| formula | symmetry | system | functional | remark | result |
|---|---|---|---|---|---|
| Cu5YBa2S6 | C2/m | -1.5% (100) biaxial strain | PBE | - | harmonic average of the effective mass of holes over crystal directions 0.712 mₑ; total energy per atom referenced to zero strain 3.615 meV/atom; mean biaxial stress (tension positive) -1.815 GPa |
| InBSb2 | R3m | - | LDA | - | density of states within about 0.2 eV of the Fermi energy 0.193 states/eV per atom; Fermi-surface average of vF 4.493 10⁵ m/s |
| Cd3SeTe2 | P3m1 | ε = +1% along [1-100], all other strain components zero | PBE | doubtful: the gap is so narrow that the bands may be inverted | harmonic average of the effective mass of holes over crystal directions 0.102 mₑ |
| ordered Cd0.5Zn0.5WO4 | P2 | - | PET-OMAD-S (machine-learned potential) | - | GH 39.32 GPa; Young's modulus (Voigt–Reuss–Hill average) 107.3 GPa; Poisson's ratio from the Hill-averaged bulk and shear moduli 0.365; isotropic aggregate VP 4.825 km s⁻¹; transverse elastic wave velocity in the polycrystal 2.227 km s⁻¹; Debye temperature ΘD from the average sound velocity 328.5 K |
| ordered In0.5GaAl0.5O3 | R3 | - | PBE+D3 | doubtful: it includes the strain energy of another functional's geometry | ΔEf -2.07 eV per atom |
| ordered Sn0.25Si0.75O2 | C2/m | +2% (010) biaxial strain | rigid-ion Morse (force field) | - | atomic volume 9.4 Å³ per atom |
| AgBSn | P63/mmc | - | PBEsol | - | atomic volume 17.4 Å³ per atom |
| Al2PtIr | P4/mmm | +3% (001) biaxial strain | PBE | - | lattice parameter along the a axis 2.985 angstrom; cell parameter along the c axis 6.489 angstrom; mass density 12.68 g/cm3; nearest-neighbor distance averaged over all atoms 2.648 angstrom; minimum first-shell coordination distance d_min of Al 2.634 angstrom; first-shell Al bond distance (max.) 2.985 angstrom |